product-side complex in the gas-phase protolytic ligand exchange Pt(CH3O)F5 + CH3OH → Pt(CH3O)2F4 + HF, triplet multiplicity
functional: ωB97X-D3(BJ)
total Hirshfeld charge on the first reactant's atoms: -0.35 e
net spin population on the first reactant's atoms: 1.12